DFT results

## SnGeSi8C10 in Pm, +1.8% shear strain between [001] and [010]
GFN1-xTB (tight binding) results
hole mass (harmonic mean over directions): 1.019 m_e
energy relative to the unstrained cell: 1.189 meV/atom
shear stress: 1.831 GPa

## ordered AlAs0.5Sb0.5 in R3m, +1.6% biaxial strain in the (0001) plane, other dimensions held
r2SCAN results
hole mass (harmonic mean over directions): 0.201 m_e

## rutile TiO2 in P42/mnm
mBJ results
hole mass (harmonic mean over directions): 2.508 m_e
measured: TiO2 (anatase, I41/amd): hole mass 0.8 m_e (298 K)

## InBN2 in Pmmn
optB88-vdW results
hole mass (harmonic mean over directions): 0.319 m_e

## ordered Si0.25Ge0.75O2 in Immm, at 1.5 GPa
PBEsol results
hole mass (harmonic mean over directions): 1.265 m_e

## cubic perovskite cesium cadmium fluoride
r2SCAN results
remark: doubtful
hole mass (harmonic mean over directions): 0.976 m_e

## SnSi6C7 in R3m
PBE results
hole mass (harmonic mean over directions): 0.607 m_e

## MgZnSn2O6 (magnesium zinc tin oxide) in R3
PBE+U results
remark: doubtful
hole mass (harmonic mean over directions): 2.535 m_e

## TlGeI3 in R3m
r2SCAN results
hole mass (harmonic mean over directions): 0.192 m_e

## ordered AlP0.25As0.75 in Cm, on the lattice of Ga4PAs3
PBE results
hole mass (harmonic mean over directions): 0.251 m_e

## demicheleite-(Br) (BiSBr) in Pnma, +2% biaxial strain in the (010) plane, other dimensions held
PBE+D3(BJ) results
remark: doubtful
hole mass (harmonic mean over directions): 1.087 m_e

## strontium magnesium tungstate in I4/m, +1.6% uniaxial strain along [001], other dimensions held
PBEsol results
remark: doubtful
hole mass (harmonic mean over directions): 2.075 m_e

## W2SSeTe2 in P3m1, +1.5% biaxial strain in the (0001) plane
LDA results
remark: doubtful: the gap is so narrow that the bands may be inverted
hole mass (harmonic mean over directions): 0.705 m_e

## ScGaO3 (scandium gallium oxide) in Pm-3m
PBEsol results
remark: doubtful
hole mass (harmonic mean over directions): 0.679 m_e

## Cs2Zn3N2S in P6/mmm
PBE results
remark: doubtful: the gap is so narrow that the bands may be inverted
hole mass (harmonic mean over directions): 0.658 m_e

## cubic CsSnBr3 in Pm-3m
PBE results
hole mass (harmonic mean over directions): 0.073 m_e

## ordered AlP0.5As0.5 in R3m
PBE results
hole mass (harmonic mean over directions): 0.277 m_e
shear modulus (Hill average): 43.32 GPa
Young's modulus (Hill average): 108.9 GPa
elastic constant C11: 140.4 GPa
elastic constant C12: 46.06 GPa

## Y2In3AlN6 (yttrium indium aluminum nitride) in Amm2
PBEsol results
remark: doubtful
hole mass (harmonic mean over directions): 0.642 m_e

## LaScNb2O8 in I-4, +3% uniaxial strain along [001]
mBJ results
remark: doubtful
hole mass (harmonic mean over directions): 1.978 m_e

## BaSrSb4O12 in P2/m
vdW-DF2 results
remark: doubtful
hole mass (harmonic mean over directions): 4.629 m_e

## Hf2ZrTiO8 (hafnium zirconium titanium oxide) in C222, +3% biaxial strain in the (001) plane
rev-vdW-DF2 results
remark: doubtful
hole mass (harmonic mean over directions): 1.852 m_e

## HfSi5N8 in I-4
r2SCAN results
remark: doubtful
hole mass (harmonic mean over directions): 1.965 m_e

## SiGe3N4O2 in P1, -0.8% uniaxial strain along [010]
PBE results
remark: doubtful
hole mass (harmonic mean over directions): 2.761 m_e

## GaAl3PAs3 in Cm
SCAN results
hole mass (harmonic mean over directions): 0.240 m_e